Calculated properties

SiHCl3 adsorbed on Si-terminated NbSi2(10-12) | optB88-vdW//rev-vdW-DF2 (remark: the same calculation in rev-vdW-DF2 missed its lab check; some starts fell apart, so it may be short-lived) | adsorption energy (negative if bound) -0.50 eV | formation energy (against HCl(g), SiH4(g) and H2(g)) -3.00 eV
MoCl₄ adsorbed on the Mo(110) surface precovered with 10.7 × 10^14 H atoms/cm², simulation cell of 1.12 nm² in the surface plane | r2SCAN+rVV10//rev-vdW-DF2 (remark: the same calculation in rev-vdW-DF2 missed its lab check on clean surfaces; it may split as it lands) | adsorption energy (negative if bound) -4.52 eV
CO₂* on γ-TiAl(110) with Al termination | RPBE//rev-vdW-DF2 (remark: the same calculation in rev-vdW-DF2 missed its lab check) | adsorption energy (negative if bound) -0.21 eV | formation energy (against H2O(g), CH4(g) and H2(g)) 1.81 eV
MeOH adsorbed on hydroxylated hexagonal La2O3(0001), with 10.0 OH per nm², associative (non-dissociative) adsorption at 0.83 nm⁻² | RPBE-D3//r2SCAN+rVV10 (remark: not checked against measurements; one of several forms of this termination; the surface is metastable, as it has a lower form; a bond of the surface opens) | adsorption energy (negative if bound) -0.90 eV
BH3 adsorbed on amorphous SiO2 with 4.1 OH per nm², coverage 0.69 per nm², intact | rev-vdW-DF2//r2SCAN+rVV10 (remark: the same calculation in r2SCAN+rVV10 missed its lab check; one small patch, and a learned potential made the glass; counts from the monomer, though the vapour can be largely dimers; the surface is metastable, as it has a lower form; at best metastable, as a reacted form is lower in r2SCAN+rVV10) | adsorption energy (negative if bound) -0.94 eV
AlH2(CH3CH(CH3)O) adsorbed on Al-terminated Al3Ti(110) | RPBE//rev-vdW-DF2 (remark: the same calculation in rev-vdW-DF2 missed its lab check) | adsorption energy (negative if bound) -1.58 eV | formation energy (against Al(s), CH4(g), H2O(g) and H2(g)) 1.17 eV
Si(OEt)4 adsorbed on bare CoSi2(111), ending in a Si-Co-Si trilayer, associative (non-dissociative) adsorption at 0.91 nm⁻² | r2SCAN+rVV10 (remark: not checked against measurements) | adsorption energy (negative if bound) -1.71 eV
SiH3(NMe2) adsorbed on Ge(100)-(2×1), with one Cl on each dimer atom, associative (non-dissociative) adsorption at 0.78 nm⁻² | HSE06-D3//r2SCAN+rVV10 (remark: not checked against measurements; at best metastable, as a reacted form is lower in r2SCAN+rVV10) | adsorption energy (negative if bound) -0.35 eV
SiH₂I₂ adsorbed on amorphous Si₃N₄ with 4.3 NH₂ and 4.3 NH per nm², associative (non-dissociative) adsorption at 0.86 nm⁻² | rev-vdW-DF2//r2SCAN+rVV10 (remark: not checked against measurements; partly dissociated, with a bond stretched by over 18%; one small patch, and a learned potential made the glass; the surface is metastable, as it has a lower form) | adsorption energy (negative if bound) -0.92 eV
aniline adsorbed on bare monoclinic WO3(001), associative (non-dissociative) adsorption at 0.92 nm⁻² | r2SCAN+rVV10 | adsorption energy (negative if bound) -1.57 eV
SiMe3(NMe2) adsorbed on Si(100)-(2×1), with one Cl on each dimer atom, associative (non-dissociative) adsorption at 0.85 nm⁻² | r2SCAN+rVV10 (remark: not checked against measurements) | adsorption energy (negative if bound) -0.47 eV
Ir(MeCp)(cod) adsorbed on Ir(111) precovered with 0.6 (MeCp) per nm², 1.61 nm² cell, cod: 1,5-cyclooctadiene | RPBE//rev-vdW-DF2 (remark: the same calculation in rev-vdW-DF2 missed its lab check on clean surfaces) | adsorption energy (negative if bound) 0.51 eV
HCl adsorbed on GaN(0001) with 3/4 ML F (three F per four top Ga atoms), associative (non-dissociative) adsorption at 0.95 nm⁻² | r2SCAN+rVV10 (remark: not checked against measurements; the slab has an unscreened polarization field; at best metastable, as a reacted form is lower in r2SCAN+rVV10) | adsorption energy (negative if bound) -0.20 eV
PH₃ adsorbed on the (110) facet of tetragonal-phase MoSi₂ terminated by molybdenum and silicon | RPBE//rev-vdW-DF2 (remark: the same calculation in rev-vdW-DF2 missed its lab check) | adsorption energy (negative if bound) -1.01 eV
atomic F adsorbed on TiN(111), with a full layer of O in the places of the next N, and H on one O in three, 1.08 adsorbates per nm² | RPBE (remark: not checked against measurements; an idealized termination; a bond of the surface opens) | adsorption energy (negative if bound) -4.39 eV | adsorption energy (against half a free F2 molecule) -3.40 eV
CO on the Al-terminated (110) surface of Al₃Ta | rev-vdW-DF2 (remark: this method missed its lab check) | adsorption energy (negative if bound) -0.96 eV | formation energy (against CH4(g), H2O(g) and H2(g)) 1.79 eV
CH₄ on hydroxylated monoclinic HfO₂(1̄11) with 2.3 terminal and 2.3 bridging OH per nm², associative (non-dissociative) adsorption at 0.76 nm⁻² | RPA+rSE@PBEsol//r2SCAN+rVV10 (remark: not checked against measurements) | adsorption energy (negative if bound) -0.27 eV
dicobalt hexacarbonyl tert-butylacetylene adsorbed on bare AlN(10-10), associative (non-dissociative) adsorption at 0.59 nm⁻² | r2SCAN+rVV10 (remark: not checked against measurements; at best metastable, as a reacted form is lower in r2SCAN+rVV10) | adsorption energy (negative if bound) -5.52 eV
HfCl₄ adsorbed on monolayer MoS₂ (freestanding), associative (non-dissociative) adsorption at 0.72 nm⁻² | HSE06-D3//r2SCAN+rVV10 (remark: not checked against measurements) | adsorption energy (negative if bound) -0.76 eV
aniline adsorbed on Si0.5Ge0.5(100)-(2×1), with one H on each dimer atom, associative (non-dissociative) adsorption at 0.82 nm⁻² | ωB97M-V//r2SCAN+rVV10 (remark: not checked against measurements; one random arrangement of the alloy) | adsorption energy (negative if bound) -0.49 eV
SiF₃ adsorbed on the hydroxylated α-Al₂O₃ (0001) surface (15.3 bridging OH nm⁻²), associative (non-dissociative) adsorption at 0.73 nm⁻² | HSE06-D3//r2SCAN+rVV10 (remark: not checked against measurements) | adsorption energy (negative if bound) -0.97 eV
Al(C2H5)2Cl adsorbed on Al/Co-terminated CoAl(110) | optB88-vdW//rev-vdW-DF2 (remark: the same calculation in rev-vdW-DF2 missed its lab check) | adsorption energy (negative if bound) -1.76 eV | formation energy (against Al(s), CH4(g), HCl(g) and H2(g)) -0.26 eV
AlCl adsorbed on Al-terminated θ-CuAl2(001) | RPBE//rev-vdW-DF2 (remark: the same calculation in rev-vdW-DF2 missed its lab check) | adsorption energy (negative if bound) -1.33 eV | formation energy (against Al(s), HCl(g) and H2(g)) -0.99 eV
Al(CH₃)₃ adsorbed on the Ru(0001) surface precovered with 13.8 × 10^14 Al atoms/cm², simulation cell of 1.02 nm² in the surface plane | rev-vdW-DF2 (remark: this method missed its lab check on clean surfaces; an adsorbed state may be short-lived) | adsorption energy (negative if bound) -0.57 eV